Simulation summary

[PBEsol] ordered W0.25Mo0.75 (C2/m, monoclinic): density of states within about 0.2 eV of the Fermi level = 0.559 states/eV per atom
[rev-vdW-DF2] HfZr2Se6 (P-31m), sheet, 2 layers: ionization potential = 5.65 eV
[r2SCAN] ordered Si2.5Ge0.5N4 (Pm, monoclinic), neutral vacant Si site (Va(Si)) (site 5 of 5), 28-atom cell: calculated widest gap near the Fermi level = 2.864 eV, calculated gap between filled and empty levels = 0.000 eV
[PET-OMat-S (machine-learned potential)] HfNb2CN2 (Imm2, orthorhombic) (remark: without LO-TO splitting): top optical phonon = 638 cm⁻¹
[r2SCAN] Cd3S2Se (P-3m1): lattice constant a = 3.911 Å, lattice constant c = 9.581 Å
[MACE-MPA-0 (machine-learned potential)] YInAlGaO6 (R3, rhombohedral): elastic Debye temperature = 531.2 K
[PBEsol] AgCu5Sn2 (Amm2, orthorhombic), substitutional Au impurity at the Cu site (Au(Cu)) (site 1 of 3), 10% Au: density of states within about 0.4 eV of the Fermi level = 0.276 states/eV per atom
[r2SCAN] TiNbB2 (Amm2, orthorhombic), neutral B interstitial (B(i)), 28-atom cell, from the pure elements: defect formation energy = 2.23 eV
[PBE+D3(BJ)] Mo2VS4Se2 (Cm, monoclinic), nanosheet, 1 layer (remark: doubtful): work function = 5.42 eV
[PET-OMat-S (machine-learned potential)] Pt2Ni2Pd (Cm, monoclinic): bulk modulus = 203 GPa
[RPBE] Pb3Cd3Se2STe3 (Cm, monoclinic): volume = 30.2 Å³ per atom
[RPBE] CuInTe2 (P3m1), (11-20) surface, 8.8 Å film (remark: doubtful: it includes the strain energy of another functional's geometry): surface energy = 0.12 J/m²